At the r2SCAN level, a Zn atom (bonded to 4 O; 3.13 Å from the defect) at interstitial H (charge -1; as H on metal; nearest metals In at 1.9 Å, In at 2.0 Å, Zn at 3.1 Å, Zn at 3.2 Å and In at 3.3 Å) in amorphous indium gallium zinc oxide with an atomic ratio of In:Ga:Zn = 2:1:2 (remark: such values missed their lab check; a learned potential made the glass; the structure isn't a minimum in HSE06; usually not the lowest form at this charge) shows a ⁶⁷Zn NMR quadrupolar coupling parameter C_Q of -20.6 MHz and a η (EFG) of 0.72.

According to HSE06 on r²SCAN geometries, a Zn atom (bonded to 4 O at 1.90 to 2.08 Å) in amorphous indium gallium zinc oxide with an atomic ratio of In:Ga:Zn = 1:2:1 (defect-free, quenched sample 4) (remark: such values missed their lab check; a learned potential made the glass) has a ⁶⁷Zn NMR quadrupolar coupling parameter C_Q of -25.3 MHz.

According to HSE06 on r²SCAN geometries, a Zn atom (bonded to 4 O; 3.70 Å from the defect) at an O vacancy (charge +2; the missing O was bonded to 1 In, 1 Ga and 2 Zn; nearest metals Zn at 2.2 Å, In at 2.5 Å, Ga at 2.7 Å, Zn at 3.0 Å and In at 3.5 Å) in amorphous InGaZnO4 cooled from the melt at 3 K/ps (remark: such values missed their lab check; a learned potential made the glass; includes a lasting rearrangement of the glass) has a ⁶⁷Zn NMR quadrupolar coupling parameter C_Q of 27.8 MHz.

At the r2SCAN level, a Zn atom (bonded to 5 O; 3.99 Å from the defect) at an O vacancy holding two H (charge +2; as one H on metal and a hydroxyl; the missing O was bonded to 2 In, 1 Ga and 1 Zn; nearest metals Ga at 1.7 Å, In at 2.2 Å, Zn at 2.6 Å, In at 2.7 Å and Ga at 3.7 Å) in amorphous indium gallium zinc oxide with an atomic ratio of In:Ga:Zn = 1:3:2 (remark: such values missed their lab check; a learned potential made the glass) shows a ⁶⁷Zn NMR quadrupolar coupling parameter C_Q of 15.6 MHz and a η (EFG) of 0.22.

According to HSE06 on r²SCAN geometries, a Zn atom (bonded to 4 O; 3.39 Å from the defect) at an O vacancy (charge 0; the missing O was bonded to 2 Ga and 1 Zn; nearest metals Ga at 1.6 Å, Ga at 1.6 Å, Zn at 2.9 Å, Zn at 3.4 Å and Zn at 3.4 Å) in amorphous gallium zinc oxide with an atomic Ga:Zn ratio of 1:2 (remark: such values missed their lab check; a learned potential made the glass; includes a lasting rearrangement of the glass) has a ⁶⁷Zn NMR quadrupolar coupling parameter C_Q of 17.5 MHz.

At the LAK on r²SCAN geometries level, a Zn atom (bonded to 4 O at 1.90 to 2.02 Å) in amorphous indium gallium zinc oxide with an atomic ratio of In:Ga:Zn = 3:1:2 (defect-free, quenched sample 2) (remark: such values missed their lab check; a learned potential made the glass; the sign means little, as η is near 1) shows a ⁶⁷Zn NMR quadrupolar coupling parameter C_Q of -14.9 MHz.

At the LAK on r²SCAN geometries level, a Zn atom (bonded to 3 O; 3.78 Å from the defect) at an O vacancy (charge 0; the missing O was bonded to 2 In and 2 Zn; nearest metals In at 2.1 Å, Zn at 2.1 Å, Zn at 2.6 Å, In at 3.2 Å and In at 3.5 Å) in amorphous indium gallium zinc oxide with an atomic ratio of In:Ga:Zn = 4:2:3 (remark: such values missed their lab check; a learned potential made the glass; it may ionize in a larger cell; includes a lasting rearrangement of the glass) shows a ⁶⁷Zn NMR quadrupolar coupling parameter C_Q of 51.4 MHz.

According to HSE06 on r²SCAN geometries, a Zn atom (bonded to 5 O; 2.54 Å from the defect) at interstitial H (charge -1; as H on metal; nearest metals In at 1.8 Å, Zn at 2.2 Å, Zn at 2.5 Å, Zn at 3.2 Å and In at 3.3 Å) in amorphous indium gallium zinc oxide with an atomic ratio of In:Ga:Zn = 5:1:6 (remark: such values missed their lab check; a learned potential made the glass; usually not the lowest form at this charge) has a ⁶⁷Zn NMR quadrupolar coupling parameter C_Q of 15.3 MHz.

At the r2SCAN level, a Zn atom (bonded to 4 O at 1.94 to 2.19 Å) in amorphous indium gallium zinc oxide with an atomic ratio of In:Ga:Zn = 1:1:2 (defect-free, quenched sample 2) (remark: such values missed their lab check; a learned potential made the glass) shows a ⁶⁷Zn NMR quadrupolar coupling parameter C_Q of 25.5 MHz and a η (EFG) of 0.23.

According to r2SCAN, a Zn atom (bonded to 5 O at 1.95 to 2.14 Å) in amorphous Ga-Zn oxide (Ga:Zn = 5:1) (defect-free, quenched sample 2) (remark: such values missed their lab check; a learned potential made the glass) has a ⁶⁷Zn NMR quadrupolar coupling parameter C_Q of 27.4 MHz and a η (EFG) of 0.64.

According to r2SCAN, a Zn atom (neighbours O at 1.94, 1.94, 2.03, 2.25 and 2.27 Å; nearest metal Zn at 2.94 Å; 2.42 Å from the defect) at interstitial H (charge +1; as a hydroxyl; nearest metals Zn at 2.4 Å, In at 2.5 Å, Zn at 2.6 Å, In at 2.6 Å and In at 2.7 Å) in amorphous In-Zn oxide (In:Zn = 1:1) (remark: such values missed their lab check; a learned potential made the glass) has a ⁶⁷Zn NMR quadrupolar coupling parameter C_Q of -22.6 MHz and a η (EFG) of 0.78.

According to LAK on r²SCAN geometries, a Zn atom (bonded to 4 O; 3.36 Å from the defect) at interstitial H (charge -1; as a hydroxyl; nearest metals Zn at 2.3 Å, Zn at 2.4 Å, Ga at 2.5 Å, Zn at 2.5 Å and Zn at 2.6 Å) in amorphous gallium zinc oxide with an atomic Ga:Zn ratio of 1:5 (remark: such values missed their lab check; a learned potential made the glass; it may ionize in a larger cell; metals trap two of the electrons, and in HSE06 such forms are almost never as stable as charge +1; includes a lasting rearrangement of the glass) has a ⁶⁷Zn NMR quadrupolar coupling parameter C_Q of 31.5 MHz.

According to HSE06 on r²SCAN geometries, a Zn atom (with a share of the trapped electrons; neighbours O at 1.95, 1.96 and 2.07 Å; nearest metal In at 2.58 Å; 3.04 Å from the defect) at interstitial H (charge -1; as a hydroxyl; nearest metals Zn at 2.3 Å, Zn at 2.4 Å, Zn at 2.5 Å, In at 2.8 Å and Zn at 3.0 Å) in amorphous indium zinc oxide with an atomic In:Zn ratio of 1:2 (remark: such values missed their lab check; a learned potential made the glass; metals trap two of the electrons, and in HSE06 such forms are almost never as stable as charge +1) has a ⁶⁷Zn NMR quadrupolar coupling parameter C_Q of 15.6 MHz and a η (EFG) of 0.55.

According to HSE06 on r²SCAN geometries, a Zn atom (bonded to 5 O; 2.54 Å from the defect) at interstitial H (charge -1; as a hydroxyl; nearest metals Ga at 2.4 Å, Ga at 2.5 Å, Zn at 2.5 Å, Ga at 2.7 Å and Ga at 2.9 Å) in amorphous Ga-Zn oxide (Ga:Zn = 1:1) (remark: such values missed their lab check; a learned potential made the glass; metals trap two of the electrons, and in HSE06 such forms are almost never as stable as charge +1; includes a lasting rearrangement of the glass) has a ⁶⁷Zn NMR quadrupolar coupling parameter C_Q of -16.2 MHz.

At the r²SCAN with semicore states level, a Zn atom (bonded to 4 O at 1.98 to 2.04 Å) in amorphous In-Zn oxide (In:Zn = 1:5) (defect-free, quenched sample 1) (remark: such values missed their lab check; a learned potential made the glass) shows a ⁶⁷Zn NMR quadrupolar coupling parameter C_Q of -18.7 MHz.

At the r2SCAN level, a Zn atom (bonded to 5 O at 1.91 to 2.27 Å) in amorphous indium gallium zinc oxide with an atomic ratio of In:Ga:Zn = 1:3:6 (defect-free, quenched sample 1) (remark: such values missed their lab check; a learned potential made the glass) shows a ⁶⁷Zn NMR quadrupolar coupling parameter C_Q of 22.8 MHz and a η (EFG) of 0.85.